MgHf2ZnAl8 (Pmmm, #47), (001) face, slab: large by DFT (r2SCAN) -> ΔE_H* (r2SCAN) -0.08 eV, ΔE_N* (r2SCAN) -1.69 eV, E_ads(H) − E_ads(N) (r2SCAN) 1.61 eV
Pt2GaSi (Pmn21, #31), (101) face by DFT (r2SCAN) -> ΔE_H* (r2SCAN) -0.75 eV, r²SCAN adsorption energy of CO -0.86 eV, r2SCAN adsorption energy of H relative to that of CO 0.12 eV
Ni3Si2 (Cmcm), (100) surface, slab: large by DFT (r2SCAN) -> ΔE_H* (r2SCAN) -0.74 eV
hafnium monosilicide (I41/amd, #141), slab: large by DFT (r2SCAN) -> ΔE_H* (r2SCAN) -0.36 eV, ΔE_N* (r2SCAN) -1.32 eV